Computed values

third transition state in the aqueous cleavage of the Si-O bond of Si(OH)3-OZr(OH)3 (a cluster model of a silicate of Zr) by HF with H3O⁺, 3 further explicit waters, etchant at 1 mol/L, its parts already together, associative path; at this point: Si-O breaks / ωB97M-V/SMD//B3LYP-D4 / Wiberg bond index of the Si–O bond to the leaving group: 0.22 / IAO partial charge of the central Si: 1.95 e / IAO atomic charge on the departing O atom: -0.81 e
second intermediate in the aqueous cleavage of the Si-O bond of SiF3-OSiH3 (a cluster model of SiO2) by water (helped by F⁻), 3 further explicit waters, etchant at 1 mol/L, associative path; at this point: adduct / ωB97M-V/SMD//B3LYP-D4 / Wiberg bond index of the Si–O bond to the leaving group: 0.55 / IAO partial charge of the central Si: 1.97 e / IAO atomic charge on the departing O atom: -1.02 e
first transition state in the aqueous cleavage of the Si-O bond of Si(CH3)(OH)2-OSi(OH)3 (a cluster model of a low-k organosilicate) by HF2⁻, 3 further explicit waters, etchant at 1 mol/L, associative path; at this point: Si-F forms and H transfer / ωB97M-V/SMD//B3LYP-D4 / Wiberg bond index of the Si–O bond to the leaving group: 0.70 / IAO partial charge of the central Si: 1.81 e / IAO atomic charge on the departing O atom: -1.02 e / WBI(Si–F, forming): 0.24
first saddle point along the reaction coordinate for Si–O cleavage by OH⁻ in water (SiO$_{2}$ modeled as a Si(OH)$_{3}$-OSiH$_{3}$ cluster), 1 further explicit water, etchant at 1 mol/L, associative path; at this point: Si-O forms and H transfer / ωB97M-V/SMD//B3LYP-D4 / Wiberg bond index of the Si–O bond to the leaving group: 0.63 / IAO partial charge of the central Si: 1.89 e / IAO atomic charge on the departing O atom: -1.04 e / WBI(Si–O, forming): 0.22
second transition state in the aqueous cleavage of the Si-O bond of Si-OH at a corner of the cage Si4O6, whose other corners bear H (a cluster model of SiO2) by F⁻, 3 further explicit waters, etchant at 1 mol/L, associative path; at this point: Si-O forms / ωB97M-V/SMD//B3LYP-D4 / Wiberg bond index of the Si–O bond to the leaving group: 0.65 / IAO partial charge of the central Si: 1.87 e / IAO atomic charge on the departing O atom: -0.87 e / WBI(Si–O, forming): 0.11
third transition state in the aqueous cleavage of the Si-O bond of Si(OH)2F-OSi(OH)3 (a cluster model of SiO2) by H2O2 (keeping its O-O bond), 3 further explicit waters, etchant at 1 mol/L, associative path; at this point: Si-O breaks / ωB97M-V/SMD//B3LYP-D4 / Wiberg bond index of the Si–O bond to the leaving group: 0.21 / IAO partial charge of the central Si: 1.96 e / IAO atomic charge on the departing O atom: -0.88 e
first intermediate on the reaction path for Si–O cleavage by HF$_{2}$⁻(aq) in SiO$_{2}$ modeled as the Si(OH)F$_{2}$-OSiH$_{3}$ cluster, 3 further explicit waters, etchant at 1 mol/L, associative path; at this point: adduct / ωB97M-V/SMD//B3LYP-D4 / Wiberg bond index of the Si–O bond to the leaving group: 0.65 / IAO partial charge of the central Si: 1.99 e / IAO atomic charge on the departing O atom: -1.01 e
first intermediate in the aqueous cleavage of the Si-O bond of Si(OH)3-OSn(OH)3 (a cluster model of a silicate of Sn) by HF2⁻, 3 further explicit waters, etchant at 1 mol/L, associative path; at this point: adduct / ωB97M-V/SMD//B3LYP-D4 / Wiberg bond index of the Si–O bond to the leaving group: 0.74 / IAO partial charge of the central Si: 1.88 e / IAO atomic charge on the departing O atom: -1.05 e / WBI of the newly formed Si–F bond: 0.42
third intermediate in the aqueous cleavage of the Si-O bond of Si(OSiH3)2(OH)-OSiH3 (a cluster model of SiO2) by NH2O⁻, 3 further explicit waters, etchant at 1 mol/L, associative path; at this point: adduct / ωB97M-V/SMD//B3LYP-D4 / Wiberg bond index of the Si–O bond to the leaving group: 0.53 / IAO partial charge of the central Si: 1.84 e / IAO atomic charge on the departing O atom: -1.02 e
the second intermediate in the aqueous cleavage of the Si-O bond of Si(OSiH3)F2-OSiH3 (a cluster model of SiO2) by F⁻, 3 further explicit waters, etchant at 1 mol/L, associative path; at this point: adduct / ωB97M-V/SMD//B3LYP-D4 / Wiberg bond index of the Si–O bond to the leaving group: 0.60 / IAO partial charge of the central Si: 1.93 e / IAO atomic charge on the departing O atom: -1.03 e
first transition state in the aqueous cleavage of the Si-O bond of Si(OH)3-OSi(OH)3 (a cluster model of SiO2) by HF with acetic acid, 3 further explicit waters, etchant at 1 mol/L, its parts already together, associative path; at this point: Si-F forms / ωB97M-V/SMD//B3LYP-D4 / Wiberg bond index of the Si–O bond to the leaving group: 0.69 / IAO partial charge of the central Si: 1.92 e / IAO atomic charge on the departing O atom: -1.01 e / WBI(Si–F, forming): 0.19
transition state in the aqueous cleavage of the Si-O bond of Si(OSiH3)(CH3)2-OSiH3 (a cluster model of a low-k organosilicate) by H3PO4, 3 further explicit waters, etchant at 1 mol/L, direct path with no adduct; at this point: Si-O forms, Si-O breaks and 4 H transfers / ωB97M-V/SMD//B3LYP-D4 / Wiberg bond index of the Si–O bond to the leaving group: 0.46 / IAO partial charge of the central Si: 1.65 e / IAO atomic charge on the departing O atom: -0.94 e / WBI(Si–O, forming): 0.33
intermediate in the aqueous cleavage of the Si-O bond of SiH(OH)2-OSiH3 (a cluster model of hydrogen silsesquioxane) by F⁻, 3 further explicit waters, etchant at 1 mol/L, associative path; at this point: adduct / ωB97M-V/SMD//B3LYP-D4 / Wiberg bond index of the Si–O bond to the leaving group: 0.53 / IAO partial charge of the central Si: 1.68 e / IAO atomic charge on the departing O atom: -1.03 e / WBI of the newly formed Si–F bond: 0.45
intermediate in the aqueous cleavage of the Si-O bond of Si(OCH3)2(CH2OC(O)(C(CH3)(=CH2)))-OCH3 by OH⁻, 3 further explicit waters, etchant at 1 mol/L, associative path; at this point: adduct / ωB97M-V/SMD//B3LYP-D4 / Wiberg bond index of the Si–O bond to the leaving group: 0.52 / IAO partial charge of the central Si: 1.72 e / IAO atomic charge on the departing O atom: -0.74 e
TS3 (aqueous Si–O cleavage by H$_{2}$PO$_{4}$⁻, Si(OH)$_{3}$-OSiH$_{3}$ cluster model of SiO$_{2}$), 3 further explicit waters, etchant at 1 mol/L, associative path; at this point: Si-O breaks / ωB97M-V/SMD//B3LYP-D4 / Wiberg bond index of the Si–O bond to the leaving group: 0.17 / IAO partial charge of the central Si: 1.90 e / IAO atomic charge on the departing O atom: -0.88 e
aqueous SiF-O at a corner of the cage Si4O6, whose other corners bear H, before any attack on the bond shown by the dash / ωB97M-V/SMD//B3LYP-D4 / Wiberg bond index of the Si–O bond to the leaving group: 0.71 / IAO partial charge of the central Si: 2.02 e / IAO atomic charge on the departing O atom: -1.01 e / ε$_{HOMO}$: -12.175 eV / E$_{LUMO}$ (possibly a diffuse state): 0.788 eV
the second transition state in the aqueous cleavage of the Si-O bond of Si(OH)3-OSiH3 (a cluster model of SiO2) by OH⁻, 1 further explicit water, etchant at 1 mol/L, associative path; at this point: Si-O breaks / ωB97M-V/SMD//B3LYP-D4 / Wiberg bond index of the Si–O bond to the leaving group: 0.25 / IAO partial charge of the central Si: 1.89 e / IAO atomic charge on the departing O atom: -1.06 e
second transition state in the aqueous cleavage of the Si-O bond of SiF3-OSiH3 (a cluster model of SiO2) by HF with acetic acid, 3 further explicit waters, etchant at 1 mol/L, its parts already together, associative path; at this point: Si-O forms and 2 H transfers / ωB97M-V/SMD//B3LYP-D4 / Wiberg bond index of the Si–O bond to the leaving group: 0.55 / IAO partial charge of the central Si: 2.00 e / IAO atomic charge on the departing O atom: -0.98 e / WBI(Si–O, forming): 0.22
SiO$_{2}$ model cluster SiF$_{3}$-OSi(OH)$_{2}$F at the second intermediate of its silicon–oxygen bond cleavage by HF in aqueous medium, 3 further explicit waters, etchant at 1 mol/L, associative path; at this point: adduct / ωB97M-V/SMD//B3LYP-D4 / Wiberg bond index of the Si–O bond to the leaving group: 0.59 / IAO partial charge of the central Si: 1.98 e / IAO atomic charge on the departing O atom: -1.03 e
TS2 of the aqueous Si(OSiH$_{3}$)$_{2}$F-OSiH$_{3}$ + H$_{3}$PO$_{4}$ + H$_{3}$O⁺ reaction (Si–O cleavage, cluster model of SiO$_{2}$), 3 further explicit waters, etchant at 1 mol/L, its parts already together, associative path; at this point: H transfer / ωB97M-V/SMD//B3LYP-D4 / Wiberg bond index of the Si–O bond to the leaving group: 0.43 / IAO partial charge of the central Si: 1.93 e / IAO atomic charge on the departing O atom: -0.88 e
second transition state in the aqueous cleavage of the Si-O bond of Si(CH3)(OH)2-OSi(OH)3 (a cluster model of a low-k organosilicate) by HF with H3O⁺, 3 further explicit waters, etchant at 1 mol/L, its parts already together, associative path; at this point: H transfer / ωB97M-V/SMD//B3LYP-D4 / Wiberg bond index of the Si–O bond to the leaving group: 0.42 / IAO partial charge of the central Si: 1.85 e / IAO atomic charge on the departing O atom: -0.94 e
first saddle point along the reaction coordinate for Si–O cleavage by HF$_{2}$⁻ in water (SiO$_{2}$ modeled as a Si(OH)$_{3}$-OSi(OH)$_{3}$ cluster), 4 further explicit waters, etchant at 1 mol/L, associative path; at this point: Si-F forms / ωB97M-V/SMD//B3LYP-D4 / Wiberg bond index of the Si–O bond to the leaving group: 0.69 / IAO partial charge of the central Si: 1.92 e / IAO atomic charge on the departing O atom: -1.02 e / WBI(Si–F, forming): 0.22
aqueous Si(OH)3-OAl(OH)3⁻, before any attack on the bond shown by the dash / ωB97M-V/SMD//B3LYP-D4 (remark: continuum solvation is poor at so high a charge) / Wiberg bond index of the Si–O bond to the leaving group: 0.81 / IAO partial charge of the central Si: 1.94 e / IAO atomic charge on the departing O atom: -1.09 e / ε$_{HOMO}$: -10.406 eV / E$_{LUMO}$ (possibly a diffuse state): 0.567 eV
the third intermediate in the aqueous cleavage of the Si-O bond of Si(OH)3-OH by HF with acetic acid, 3 further explicit waters, etchant at 1 mol/L, its parts already together, associative path; at this point: adduct / ωB97M-V/SMD//B3LYP-D4 / Wiberg bond index of the Si–O bond to the leaving group: 0.44 / IAO partial charge of the central Si: 1.94 e / IAO atomic charge on the departing O atom: -0.73 e / WBI of the newly formed Si–F bond: 0.51